Calculated properties

Compound; System; Theory; Remark; Isotropic ⁶⁷Zn hyperfine coupling a [MHz]; Axial ⁶⁷Zn hyperfine coupling b (A∥ = a + 2b) [MHz]
OZn; Sn_Zn center, charge +1, spin 1/2, about C3v symmetry, nucleus: Zn with 4 O at 1.95 to 2.04 Å, 3.31 Å from the atom with the most spin, mean of 3 alike; HSE06; "probably depends on the cell's size; the isotropic part lacks core polarization"; 16.7; 0.27